Simulation summary

## LaNi2Si (space group P63/mmc)
r²SCAN results
imaginary part of the interband dielectric function at 0.5 eV: 47
imaginary part of the interband dielectric function at 0.75 eV: 34
imaginary part of the interband dielectric function at 1 eV: 23
imaginary part of the interband dielectric function at 1.25 eV: 16
imaginary part of the interband dielectric function at 1.5 eV: 18
imaginary part of the interband dielectric function at 2 eV: 15

## ZrNbZn4 (space group F-43m)
r²SCAN results
imaginary part of the interband dielectric function at 0.5 eV: 67
imaginary part of the interband dielectric function at 0.75 eV: 45
imaginary part of the interband dielectric function at 1 eV: 43
imaginary part of the interband dielectric function at 1.25 eV: 30
imaginary part of the interband dielectric function at 1.5 eV: 29
imaginary part of the interband dielectric function at 2 eV: 19